Calculated properties

Formula, Space group, Case, Theory, Remark, Result, experiment
Ti8Si2C3N, Cm, shear strain of +3% between the [001] and [010] directions, GFN1-xTB (tight binding), -, strain energy 3.012 meV/atom; shear stress τ 2.641 GPa, -
TaNiGa, Cmcm, "-3% biaxial strain parallel to (010), zero out-of-plane strain", DFT-r2SCAN, -, average nearest-neighbor distance 2.482 Å; min. Ta–1NN distance 2.536 Å; maximum distance from Ta to its first-shell neighbors 2.873 Å, -
Mn3Fe2Co2, Fmmm, uniaxially strained by +2.4% along [001], PBEsol+DMFT, -, calculated E_gap 0.00 eV, -
HfTaSnTe6, P3m1, uniaxially strained by -3% along [1-100], r²SCAN+D3(BJ), -, atomic volume 29.8 A^3/atom, -
Na2TaBiO6, R3, -, MACE-MPA-0 (machine-learned potential), -, bulk modulus K 114 GPa, -
Sc3Pd2Hg, P4/mmm, in the unit cell of Sc3Cu2Hg, HSE12s, doubtful, electronic density of states near the Fermi level (within about 0.2 eV) 0.532 states/eV per atom, -
AlGeTaO6, P4_2nm, uniaxially strained by +1% along [001], DFT-PBEsol, -, average electron effective mass 0.70 m_0, -
Pb5ZnSTe5, P3m1, in the unit cell of Hg5ZnSTe5, DFT-PBEsol, -, electronic density of states near the Fermi level (within about 0.4 eV) 0.275 states/eV per atom, -
Ag2HfSSe2, C2/m, -, DFT-r2SCAN, -, E_onset (α = 10 μm⁻¹) 2.057 eV; optical reflectivity at a wavelength of 589 nm 31.88 %; refractive index at 589 nm 3.514; imaginary part of the refractive index at 589 nm 0.507; refractive index at 193 nm 1.999; imaginary part of the refractive index at 193 nm 1.537, -
rock-salt ZrN, Fm-3m, -, PET-OMat-S (machine-learned potential), -, bulk modulus K 239 GPa, bulk modulus = 248 GPa
Nb2VC, P6_3/mmc, -, r²SCAN+SOC, -, electronic density of states near the Fermi level (within about 0.2 eV) 0.593 states/eV per atom; highest spin magnetic moment among all atomic sites 1.821 μB; max. abs. orbital moment on a single atom 0.040 μB, -
Lu3InO6, R-3, -, DFT-r2SCAN, -, density ρ 8.812 g/cm3; average nearest-neighbor distance 2.169 Å; cell length a 9.369 Å; lattice parameter c 10.94 Å; mean bond length between the In site and its 6 nearest neighbours 2.174 Å, -
Ag9Zn2, C2/m, -, r²SCAN+rVV10, doubtful: it includes the strain energy of another functional's geometry, E_form -0.01 eV/atom, -
MnFe3Se4, P-42m, -, DFT-PBEsol, -, E_form -0.22 eV/atom, -
VPtSe3Te, Cm, ε_biax = +3% in the (100) plane, MS-PBEl, -, total magnetic moment per atom 0.17 μB/atom, -
GaAlPAs, Pmm2, +1.5% biaxial strain in the (100) plane, GFN1-xTB (tight binding), -, atomic volume 22.7 A^3/atom, -